With PBEsol on HSE06 geometries, we obtain for a complex of a tungsten-for-hafnium substitution and an aluminum-for-hafnium substitution (W_Hf–Al_Hf) in HfO4Zr in Pc (polar orthorhombic phase, Hf and Zr in alternate (001) planes, charge 0, spin 1/2, about C1 symmetry, nucleus: Zr with 7 O at 2.01 to 2.35 Å, 3.46 Å from the atom with the most spin) a net spin on the atom (in its Voronoi cell) of 0.007 electrons.
With DD-PBE0 on HSE06 geometries, we obtain for a complex of a hydrogen interstitial and a carbon-for-oxygen substitution (H_i–C_O) in ferroelectric orthorhombic HfO2 (charge 0, spin 1/2, on the O site with 3 Hf at a mean 2.10 Å, about C1 symmetry, nucleus: Hf with 6 O at 2.07 to 2.22 Å, 1 C at 2.14 Å and 1 H at 2.55 Å, 2.14 Å from the atom with the most spin) (remark: this charge is never the stable one; the electron may be partly the host's own) a net spin on the atom (in its Voronoi cell) of 0.004 electrons.
With DD-PBE0 on HSE06 geometries, we obtain for a complex of selenium on a lattice site and antimony on a lattice site (Se_Si–Sb_Si) in Si (charge 0, spin 1/2, about C3v symmetry, nucleus: Si with 4 Si at 2.36 Å, 5.8 Å from the atom with the most spin, mean of 6 alike) (remark: probably depends on the cell's size) a net spin on the atom (in its Voronoi cell) of 0.007 electrons.
With HSE06, we obtain for a complex of a gallium-for-tin substitution and a fluorine-for-oxygen substitution (Ga_Sn–F_O) in tetragonal rutile O2Sn (charge +1, spin 1/2, about Cs symmetry, nucleus: Sn with 6 O at 2.02 to 2.21 Å, 2.21 Å from the atom with the most spin) a net spin on the atom (in its Voronoi cell) of -0.006 electrons, a net s spin on the atom (in its PAW sphere) of -0.003 electrons, a net p spin on the atom (in its PAW sphere) of -0.006 electrons, a net d spin on the atom (in its PAW sphere) of -0.003 electrons and a net f spin on the atom (in its PAW sphere) of 0.001 electrons.
With r2SCAN on HSE06 geometries, we obtain for a platinum-for-silicon substitution (Pt_Si) in 4H-CSi in P6_3mc (4H polytype, charge -1, spin 3/2, on the hexagonal site of Si, about C3v symmetry, nucleus: Pt with 4 C at 2.07 to 2.09 Å, part of the defect and with the most spin) a net spin on the atom (in its Voronoi cell) of 1.011 electrons.
With DD-PBE0 on HSE06 geometries, we obtain for a complex of a niobium-for-zirconium substitution and a lanthanum-for-zirconium substitution (Nb_Zr–La_Zr) in monoclinic O2Zr (charge +1, spin 1/2, about C1 symmetry, nucleus: Nb with 7 O at 1.87 to 2.30 Å, part of the defect, 4.65 Å from the atom with the most spin) (remark: a lower, rearranged state exists) a net spin on the atom (in its Voronoi cell) of 0.000 electrons.
Calculations on a complex of a gallium monovacancy and a nitrogen-for-phosphorus substitution (V_Ga–N_P) in GaP (charge -1, spin 1, about C3v symmetry, nucleus: P with 4 Ga at 2.36 to 2.39 Å, 3.93 Å from the atom with the most spin, mean of 6 alike) with HSE06 yield a net spin on the atom (in its Voronoi cell) of 0.038 electrons, a net s spin on the atom (in its PAW sphere) of 0.002 electrons and a net p spin on the atom (in its PAW sphere) of 0.023 electrons.